Relaxed structures from a DFT study of these cases:
- a Si dangling bond (backed by two O and one Si) with added Br near the interface of SiO2 on Si0.75Ge0.25(110) strained to Si
- a Si dangling bond (backed by two O and one Si) near the interface of SiO2 on Si0.75Ge0.25(110) strained to Si

They can include metastable forms and reference structures, such as a clean host or a free molecule. Learned potentials proposed many of the starting structures, and made any amorphous part.

A periodic cell (BrGe24H5O73Si128), relaxed in r2SCAN:
231
Lattice="10.8886 0 0 0 11.5491 0 -0.1192 0.8476 31.2664" pbc="T T T"
Si 1.482 4.078 0.544
Si 1.489 0.308 0.611
Si 7.926 2.141 0.64
Si 7.952 6.066 0.634
Si 1.447 7.885 0.62
Si 2.837 6.011 0.694
Si 2.718 9.865 0.686
Si 2.886 2.196 0.772
Si 6.68 4.117 0.839
Si 6.693 8.025 0.813
Si 8.06 9.929 0.803
Si 6.615 0.205 0.86
Si 0.001 0.292 2.497
Si 9.492 2.189 2.454
Si 0.005 4.112 2.453
Si 9.49 6.022 2.459
Ge 0.016 7.944 2.555
Si 9.533 9.913 2.614
Si 4.017 6.047 2.717
Si 3.981 9.898 2.679
Si 5.336 0.243 2.786
Si 4.038 2.179 2.783
Ge 5.393 4.12 2.805
Ge 5.391 7.992 2.777
Si 1.241 0.268 4.531
Si 8.159 2.192 4.459
Si 1.285 4.16 4.48
Si 8.201 6.045 4.487
Si 6.785 0.287 4.611
Ge 2.611 2.199 4.64
Si 6.857 4.13 4.647
Si 2.667 6.047 4.607
Si 1.299 7.944 4.598
Ge 2.646 9.9 4.626
Ge 8.186 9.902 4.595
Si 6.824 7.947 4.655
Si 10.859 0.251 6.498
Ge 9.475 2.176 6.467
Ge -0.014 4.158 6.484
Si 5.479 4.151 6.547
Si 4.089 6.049 6.5
Si 9.504 6.095 6.455
Si -0.018 7.986 6.54
Si 5.465 0.264 6.554
Ge 4.084 2.215 6.579
Si 5.442 7.978 6.559
Si 4.089 9.905 6.55
Si 9.52 9.896 6.567
Ge 8.14 6.076 8.415
Ge 1.36 0.281 8.456
Si 6.808 0.279 8.477
Si 2.716 2.235 8.52
Si 8.143 2.202 8.457
Si 1.349 4.121 8.465
Si 6.793 4.114 8.479
Ge 2.732 6.063 8.469
Si 1.353 8.008 8.464
Si 6.766 8.019 8.51
Si 2.752 9.888 8.491
Si 8.162 9.911 8.484
Si -0.01 0.29 10.426
Ge 5.429 0.287 10.433
Si 4.037 2.223 10.448
Si 9.512 2.207 10.38
Si 0.01 4.107 10.396
Ge 5.443 4.144 10.446
Si 4.106 6.105 10.416
Ge 9.565 6.083 10.389
Si 0.043 8.039 10.422
Si 9.537 9.919 10.394
Si 5.455 8.008 10.466
Si 4.061 9.883 10.456
Si 8.162 2.22 12.311
Si 1.359 4.134 12.326
Ge 2.72 6.092 12.343
Si 1.382 11.83 12.34
Si 2.713 2.215 12.379
Si 6.81 4.123 12.4
Ge 8.163 6.083 12.378
Si 1.351 8.045 12.391
Si 6.769 8.019 12.426
Si 2.748 9.928 12.411
Ge 8.188 9.924 12.362
Si 6.803 11.861 12.387
Ge 9.583 2.258 14.219
Si 4.095 2.204 14.288
Si 5.465 4.106 14.325
Si 0.053 4.198 14.265
Ge 4.131 6.1 14.335
Si 9.568 6.104 14.297
Si 0.02 8.013 14.336
Si 9.532 9.891 14.331
Ge 0.057 11.81 14.326
Si 5.463 11.861 14.319
Si 5.461 8.065 14.396
Si 4.069 9.954 14.392
Si 1.485 4.139 16.128
Si 2.803 2.209 16.235
Ge 8.298 2.246 16.245
Si 6.811 4.127 16.243
Ge 8.132 6.101 16.2
Si 8.138 9.933 16.21
Si 6.874 11.89 16.204
Si 2.752 6.076 16.27
Si 1.384 11.882 16.321
Ge 1.332 8.019 16.366
Si 6.729 8.059 16.394
Si 2.753 9.966 16.389
Si 0.226 4.208 18.05
Si 9.557 5.956 18.074
Si 9.415 10.013 18.148
Si 5.579 11.915 18.134
Si 4.167 2.239 18.155
Si 9.721 2.338 18.193
Si 5.503 4.156 18.194
Si 4.086 6.029 18.192
Si 10.668 8.011 18.254
Si 4.151 10.114 18.324
Si 0.021 11.813 18.265
Si 5.317 8.003 18.387
H 3.283 2.202 19.358
O 8.674 2.77 19.394
O 8.638 5.519 19.374
O 8.4 10.173 19.432
O 1.108 4.327 19.453
O 6.421 4.122 19.572
O 3.201 5.937 19.581
O 0.947 11.499 19.595
O 6.422 11.869 19.554
O 3.476 10.764 19.712
O 6.084 7.683 19.832
Si 7.993 4.14 19.942
Si 1.974 5.304 20.408
Si 0.68 8.023 20.396
Si 7.384 10.915 20.436
Si 2.053 10.717 20.485
O 1.862 9.104 20.568
O 1.083 6.553 20.942
O 6.607 9.764 21.273
Si 6.076 8.236 21.35
O 8.265 4.142 21.508
O 8.097 11.875 21.523
O 2.482 4.472 21.678
Br 10.069 8.877 21.771
O 4.589 8.277 22.012
O 1.957 11.376 21.955
O 6.925 7.268 22.354
O 3.071 2.05 22.578
O 4.926 3.945 22.572
Si 3.336 3.64 22.74
Si 7.68 0.812 23.011
O 6.585 1.99 22.973
Si 8.698 4.591 22.979
O 9.108 6.159 23.086
Si 2.059 0.926 23.152
O 9.95 3.704 23.467
O 0.67 1.637 23.596
Si 6.059 3.376 23.597
Si 8.009 7.26 23.577
Si 4.357 8.352 23.615
O 9 1.26 23.799
O 7.34 4.33 23.839
O 6.973 11.164 23.798
O 8.28 8.844 23.869
O 3.064 9.235 23.965
Si 10.195 2.267 24.179
O 4.078 6.861 24.206
O 2.906 4.005 24.267
O 5.672 8.998 24.32
H 0.293 9.531 24.262
Si 7.093 9.746 24.519
O 2.623 11.727 24.476
O 5.313 3.222 25.036
O 0.718 9.925 25.03
Si 2.308 10.22 25.009
O 7.705 6.76 25.107
Si 3.875 3.771 25.556
Si 3.571 6.679 25.743
O 10.135 2.501 25.79
O 1.969 6.923 25.845
O 10.228 7.087 26.086
O 7.434 10.009 26.07
O 9.021 4.821 26.341
O 3.989 5.213 26.289
Si 8.757 6.416 26.296
O 3.25 2.662 26.529
O 2.837 10.008 26.528
H 6.415 0.748 26.612
O 4.326 7.827 26.586
Si 0.743 7.024 26.892
Si 9.452 3.392 26.961
Si 6.623 10.943 27.126
Si 3.992 9.219 27.343
O 5.224 10.229 27.414
O 8.121 2.741 27.633
O 8.13 7.008 27.658
O 1.362 1.3 27.788
O 0.829 5.759 27.882
O 0.922 8.3 27.855
Si 2.632 2.277 27.956
O 10.462 3.562 28.218
O 7.431 10.982 28.525
O 9.85 12.049 28.55
O 2.157 3.635 28.709
O 9.619 9.451 28.722
Si 0.769 4.463 28.817
O 3.714 1.481 28.863
O 7.378 4.914 28.927
O 3.732 8.751 28.879
Si 7.447 3.315 28.992
Si 7.406 6.514 29.004
Si 0.298 9.177 29.039
Si 0.526 12.118 28.956
O 5.92 2.812 29.076
O 5.893 7.099 29.083
O 1.077 10.601 29.111
Si 8.906 10.853 29.114
Si 4.784 2.058 29.927
Si 4.73 7.922 29.862
O 8.3 2.879 30.314
O 8.3 6.955 30.296
O 0.662 1.325 30.385
O 0.531 4.859 30.37
O 0.447 8.503 30.503
O 3.801 6.897 30.705
O 8.88 10.939 30.725
O 5.49 0.9 30.805
O 5.484 8.972 30.837
H 3.546 10.735 30.815
O 3.988 3.063 30.916
H 5.596 5.004 30.981

A periodic cell (BrGe24H5O73Si128), relaxed in HSE06:
231
Lattice="10.8886 0 0 0 11.5491 0 -0.1192 0.8476 31.2664" pbc="T T T"
Si 1.492 0.306 0.637
Si 1.485 4.078 0.554
Si 7.949 6.069 0.645
Si 1.45 7.888 0.64
Si 7.926 2.15 0.662
Si 2.837 6.016 0.699
Si 2.72 9.866 0.715
Si 2.886 2.196 0.789
Si 6.689 8.024 0.831
Si 8.049 9.932 0.815
Si 6.612 0.213 0.876
Si 6.678 4.122 0.857
Si -0.003 0.295 2.512
Si 9.492 2.194 2.47
Si 0.004 4.116 2.46
Si 9.487 6.022 2.468
Ge 0.011 7.946 2.568
Si 9.531 9.918 2.619
Si 4.015 6.047 2.724
Si 3.982 9.901 2.7
Si 5.335 0.245 2.801
Si 4.041 2.18 2.796
Ge 5.393 4.124 2.824
Ge 5.387 7.992 2.794
Si 1.236 0.269 4.541
Si 8.158 2.194 4.468
Si 1.283 4.165 4.484
Si 8.203 6.047 4.494
Si 6.786 0.291 4.62
Ge 2.607 2.202 4.648
Si 2.666 6.05 4.612
Si 1.299 7.945 4.608
Ge 2.644 9.903 4.642
Ge 8.186 9.905 4.602
Si 6.861 4.133 4.661
Si 6.826 7.946 4.667
Si 10.857 0.251 6.505
Ge 9.475 2.176 6.473
Ge -0.015 4.16 6.488
Si 4.091 6.051 6.501
Si 9.505 6.099 6.458
Si -0.019 7.989 6.546
Si 5.467 0.265 6.56
Ge 4.086 2.217 6.583
Si 5.48 4.154 6.553
Si 5.442 7.979 6.566
Si 4.093 9.906 6.559
Si 9.521 9.896 6.572
Ge 8.139 6.078 8.415
Ge 1.362 0.281 8.458
Si 6.81 0.28 8.479
Si 2.716 2.237 8.522
Si 8.142 2.203 8.459
Si 1.35 4.122 8.467
Si 6.793 4.115 8.482
Ge 2.733 6.066 8.468
Si 1.354 8.012 8.464
Si 6.765 8.023 8.513
Si 2.755 9.887 8.495
Si 8.162 9.913 8.485
Si -0.011 0.291 10.424
Ge 5.428 0.288 10.431
Si 4.035 2.224 10.447
Si 9.513 2.208 10.377
Si 0.012 4.106 10.394
Ge 5.442 4.145 10.445
Si 4.107 6.11 10.414
Ge 9.57 6.086 10.386
Si 0.045 8.044 10.419
Si 9.538 9.921 10.392
Si 5.456 8.01 10.467
Si 4.062 9.882 10.456
Si 8.162 2.221 12.303
Si 1.361 4.134 12.321
Ge 2.718 6.095 12.337
Si 1.384 11.829 12.333
Si 2.712 2.215 12.374
Si 6.813 4.123 12.394
Ge 8.164 6.085 12.373
Si 6.77 8.021 12.424
Si 1.35 8.05 12.385
Si 2.749 9.929 12.406
Ge 8.189 9.925 12.359
Si 6.805 11.864 12.383
Ge 9.587 2.259 14.207
Si 4.096 2.204 14.275
Si 5.464 4.105 14.311
Si 0.057 4.2 14.258
Ge 4.134 6.101 14.326
Si 9.574 6.106 14.288
Si 0.022 8.015 14.328
Si 9.532 9.889 14.329
Ge 0.059 11.808 14.317
Si 5.463 11.861 14.309
Si 5.463 8.068 14.39
Si 4.071 9.955 14.381
Si 1.494 4.138 16.115
Si 2.81 2.209 16.22
Ge 8.298 2.247 16.231
Si 6.815 4.127 16.221
Ge 8.131 6.105 16.185
Si 8.135 9.933 16.206
Si 6.874 11.888 16.19
Si 2.756 6.077 16.261
Si 1.393 11.885 16.305
Ge 1.333 8.019 16.356
Si 6.726 8.061 16.388
Si 2.754 9.968 16.372
Si 0.233 4.211 18.034
Si 4.179 2.236 18.134
Si 9.56 5.955 18.056
Si 9.421 10.02 18.137
Si 5.58 11.906 18.118
Si 9.729 2.344 18.172
Si 5.513 4.151 18.168
Si 4.094 6.02 18.179
Si 10.664 8.014 18.239
Si 0.026 11.82 18.241
Si 4.144 10.115 18.308
Si 5.31 8.002 18.379
H 3.295 2.208 19.334
O 8.694 2.77 19.38
O 1.109 4.329 19.437
O 8.649 5.512 19.355
O 8.432 10.192 19.436
O 6.437 4.114 19.536
O 6.427 11.851 19.531
O 3.217 5.906 19.566
O 0.94 11.518 19.576
O 3.459 10.769 19.685
O 6.072 7.689 19.823
Si 8.003 4.136 19.92
Si 1.98 5.299 20.392
Si 0.678 8.024 20.379
Si 7.392 10.916 20.425
O 1.845 9.12 20.54
Si 2.04 10.73 20.464
O 1.103 6.56 20.91
Si 6.084 8.236 21.342
O 6.621 9.758 21.252
O 8.259 4.14 21.486
O 8.079 11.884 21.519
O 2.469 4.475 21.672
Br 10.08 8.845 21.774
O 1.936 11.381 21.935
O 4.606 8.278 22.016
O 6.937 7.27 22.343
O 3.027 2.052 22.565
O 4.903 3.92 22.563
Si 3.312 3.634 22.734
Si 7.662 0.801 23.01
O 6.568 1.977 22.985
Si 8.677 4.58 22.961
Si 2.027 0.923 23.138
O 9.1 6.141 23.075
O 9.914 3.683 23.46
O 0.636 1.623 23.591
Si 6.037 3.367 23.589
Si 8.016 7.253 23.568
Si 4.372 8.351 23.616
O 8.976 1.241 23.811
O 7.312 4.332 23.808
O 6.958 11.142 23.778
O 8.293 8.835 23.856
O 3.097 9.257 23.962
Si 10.166 2.254 24.18
O 4.06 6.869 24.206
H 0.322 9.512 24.247
O 2.895 3.998 24.261
O 5.695 8.967 24.325
Si 7.107 9.733 24.508
O 2.599 11.73 24.459
O 5.299 3.223 25.03
O 0.739 9.895 25.021
Si 2.32 10.222 25.002
O 7.723 6.76 25.101
Si 3.863 3.771 25.549
Si 3.56 6.681 25.742
O 10.111 2.501 25.788
O 1.961 6.918 25.858
O 7.461 10.013 26.05
O 10.228 7.077 26.116
O 9.009 4.82 26.349
O 3.981 5.213 26.275
Si 8.755 6.413 26.305
O 3.239 2.669 26.528
O 2.856 10.018 26.518
H 6.448 0.75 26.602
O 4.316 7.823 26.587
Si 0.745 7.027 26.913
Si 9.449 3.397 26.967
Si 6.649 10.941 27.106
Si 4.01 9.226 27.331
O 5.247 10.227 27.373
O 8.13 2.751 27.662
O 8.115 7.001 27.662
O 1.373 1.3 27.818
O 0.842 5.775 27.913
O 0.927 8.307 27.867
Si 2.638 2.284 27.962
O 10.475 3.576 28.206
O 7.45 10.967 28.505
O 9.864 12.042 28.576
O 2.163 3.641 28.709
O 9.634 9.45 28.745
Si 0.778 4.467 28.824
O 3.734 1.502 28.862
O 3.765 8.776 28.873
Si 7.457 3.326 29.019
O 7.379 4.921 28.95
Si 7.403 6.518 29.017
Si 0.537 12.114 28.981
O 5.933 2.822 29.108
O 5.893 7.099 29.099
Si 0.311 9.179 29.056
O 1.089 10.6 29.13
Si 8.912 10.848 29.123
Si 4.787 2.071 29.943
Si 4.734 7.933 29.867
O 8.306 2.897 30.341
O 8.293 6.96 30.309
O 0.671 1.312 30.412
O 0.541 4.845 30.38
O 0.462 8.51 30.518
O 3.788 6.921 30.703
O 8.851 10.934 30.729
O 5.486 0.913 30.824
H 3.55 10.738 30.848
O 3.979 3.063 30.928
O 5.488 8.968 30.853
H 5.589 5.006 31.005
